Calculated properties

Within HSE06 on r²SCAN geometries, an O atom (bonded to 2 In and 1 Ga at 2.01 to 2.23 Å) in a-InGaZnO4 (cooling rate 270 K/ps) (defect-free, quenched sample 6) (remark: such values missed their lab check; a learned potential made the glass) is found to have a ¹⁷O quadrupole coupling C_Q (eQV_zz/h) of 1.70 MHz.

Within DFT (r2SCAN), an O atom (bonded to 3 In; to 4 In without the defect; 3.16 Å from the defect) at an O vacancy (charge +2; the missing O was bonded to 3 In; nearest metals In at 2.1 Å, In at 2.5 Å, In at 3.3 Å, In at 3.4 Å and In at 3.5 Å) in In2O3 in the amorphous state (remark: such values missed their lab check; a learned potential made the glass; includes a lasting rearrangement of the glass) is found to have a ¹⁷O quadrupole coupling C_Q (eQV_zz/h) of -2.93 MHz and an EFG asymmetry parameter η of 0.79.